Calculated properties

F-covered Ru(10-10) (4.4 F atoms per nm² on the terrace), etch step *RuF4 + *F → RuF5(g) (the Ru is an adatom, and takes F from the terrace), in-plane supercell area: 0.92 nm2; rev-vdW-DF2//r2SCAN+rVV10 (remark: not checked against measurements; a structure isn't fully relaxed; its electronic state is in doubt; other bonds change too; r2SCAN+rVV10's magnetism here may be an artefact; the open-shell product is less sure); reaction energy (to the separated products): 5.51 eV; desorption energy of the gaseous product: 5.36 eV; desorption energy of the gaseous product (from its lowest adsorbed form found): 5.07 eV
dissociation step *CHCCH → *CHC + *CH on the (100) facet of Rh; rev-vdW-DF2 (remark: not checked against measurements); reaction energy (each species adsorbed separately): -0.73 eV
reaction TiCpCl2* → TiCl2* + (Cp)* on Si-terminated TiSi(210) (axes b < c < a); r2SCAN+rVV10//rev-vdW-DF2 (remark: this method puts whole depositions too far uphill); reaction energy (each species adsorbed separately): 0.73 eV
the reaction Ta(CH3)2(NH)Cl* → Ta(CH3)(NH)Cl* + CH3* on N-terminated ε-TaN(10-11); RPBE//rev-vdW-DF2 (remark: this method puts whole depositions too far uphill); reaction energy (each species adsorbed separately): -0.61 eV